Calculations on AgZn2GaS4 [I-42m] with DD-RSH-CAM with spin-orbit coupling yield a calculated minimum direct energy gap less the fundamental gap with the dielectric-dependent range-separated hybrid DD-RSH-CAM of 0.00 eV.

With DD-RSH-CAM, we obtain for Ca$_{2}$BN$_{2}$Cl [Pnma] a calculated minimum direct energy gap less the fundamental gap with the dielectric-dependent range-separated hybrid DD-RSH-CAM of 0.05 eV.

Calculations on Ca$_{4}$MgO$_{5}$ [C2/m] with DD-RSH-CAM yield a calculated minimum direct energy gap less the fundamental gap with the dielectric-dependent range-separated hybrid DD-RSH-CAM of 0.09 eV.

With DD-RSH-CAM with spin-orbit coupling, we obtain for ZnAl$_{2}$GeN$_{4}$ [I$\bar{4}$2m] a calculated minimum direct energy gap less the fundamental gap with the dielectric-dependent range-separated hybrid DD-RSH-CAM of 0.00 eV.

With DD-RSH-CAM with spin-orbit coupling, we obtain for Zn5TeSe4 [I-4m2] a calculated minimum direct energy gap less the fundamental gap with the dielectric-dependent range-separated hybrid DD-RSH-CAM of 0.00 eV.

Calculations on ilmenite-type CuVO$_{3}$ [R$\bar{3}$] with DD-RSH-CAM with spin-orbit coupling yield a calculated minimum direct energy gap less the fundamental gap with the dielectric-dependent range-separated hybrid DD-RSH-CAM of 0.02 eV.

With DD-RSH-CAM with spin-orbit coupling, we obtain for GaAl$_{2}$N$_{3}$ [Cm] a calculated minimum direct energy gap less the fundamental gap with the dielectric-dependent range-separated hybrid DD-RSH-CAM of 0.00 eV.

With DD-RSH-CAM, we obtain for Si2N3H [Cmc21] a calculated minimum direct energy gap less the fundamental gap with the dielectric-dependent range-separated hybrid DD-RSH-CAM of 0.21 eV.

Calculations on LaV$_{3}$O$_{9}$ [C222$_{1}$] with DD-RSH-CAM with spin-orbit coupling yield a calculated minimum direct energy gap less the fundamental gap with the dielectric-dependent range-separated hybrid DD-RSH-CAM of 0.15 eV.

With DD-RSH-CAM with spin-orbit coupling, we obtain for LaAgZnAs$_{2}$ [P2$_{1}$/m] a calculated minimum direct energy gap less the fundamental gap with the dielectric-dependent range-separated hybrid DD-RSH-CAM of 0.11 eV.

With DD-RSH-CAM with spin-orbit coupling, we obtain for Mg$_{2}$TeO$_{5}$ [C2/c] a calculated minimum direct energy gap less the fundamental gap with the dielectric-dependent range-separated hybrid DD-RSH-CAM of 0.17 eV.

With DD-RSH-CAM with spin-orbit coupling, we obtain for Tl$_{3}$BS$_{3}$ [P2$_{1}$/m] a calculated minimum direct energy gap less the fundamental gap with the dielectric-dependent range-separated hybrid DD-RSH-CAM of 0.25 eV.

With DD-RSH-CAM with spin-orbit coupling, we obtain for K$_{4}$CdAs$_{2}$ [R$\bar{3}$m] a calculated minimum direct energy gap less the fundamental gap with the dielectric-dependent range-separated hybrid DD-RSH-CAM of 0.02 eV.

With DD-RSH-CAM with spin-orbit coupling, we obtain for SiSeS [P2$_{1}$/c] a calculated minimum direct energy gap less the fundamental gap with the dielectric-dependent range-separated hybrid DD-RSH-CAM of 0.09 eV.

With DD-RSH-CAM with spin-orbit coupling, we obtain for Li$_{6}$ZnO$_{4}$ [P4$_{2}$/nmc] a calculated minimum direct energy gap less the fundamental gap with the dielectric-dependent range-separated hybrid DD-RSH-CAM of 0.00 eV.

With DD-RSH-CAM with spin-orbit coupling, we obtain for Pd$_{2}$S$_{3}$ [Pmmn] a calculated minimum direct energy gap less the fundamental gap with the dielectric-dependent range-separated hybrid DD-RSH-CAM of 0.06 eV.

With DD-RSH-CAM with spin-orbit coupling, we obtain for CdZn2Te3 [Cc] a calculated minimum direct energy gap less the fundamental gap with the dielectric-dependent range-separated hybrid DD-RSH-CAM of 0.00 eV.

With DD-RSH-CAM with spin-orbit coupling, we obtain for InAsSe [Pnma] a calculated minimum direct energy gap less the fundamental gap with the dielectric-dependent range-separated hybrid DD-RSH-CAM of 0.00 eV.

Calculations on ZnAlAsS [R3m] with DD-RSH-CAM with spin-orbit coupling yield a calculated minimum direct energy gap less the fundamental gap with the dielectric-dependent range-separated hybrid DD-RSH-CAM of 0.00 eV.

With DD-RSH-CAM, we obtain for PbPr2Si2S8 [Cc] (remark: 4f levels left out) a calculated minimum direct energy gap less the fundamental gap with the dielectric-dependent range-separated hybrid DD-RSH-CAM of 0.08 eV.

With DD-RSH-CAM, we obtain for alpha-LiSiON a calculated minimum direct energy gap less the fundamental gap with the dielectric-dependent range-separated hybrid DD-RSH-CAM of 0.00 eV.

Calculations on LiTaO$_{2}$ [P6$_{3}$/mmc] with DD-RSH-CAM with spin-orbit coupling yield a calculated minimum direct energy gap less the fundamental gap with the dielectric-dependent range-separated hybrid DD-RSH-CAM of 0.00 eV.